PBEsol gives diffusion of the pair of substitutional Cu and a vacancy on Al sites along the coincidence interface of Al3Sc(111) with O-terminated α-quartz SiO2(0001) (domain-matched at 3:4 surface unit cells, 30° twist, SiO2 carrying strains of 1.7% and 1.7%) (remark: the same calculation in r2SCAN missed its lab check; an idealized interface; a lower structure may exist) a migration barrier (along [10-1]) of 1.63 eV, a migration barrier (along [-12-1]) of 1.63 eV, a migration barrier in the easiest direction minus the bulk's of 0.47 eV and a migration barrier in the easiest direction minus the bulk's, plus the segregation energy of -1.52 eV.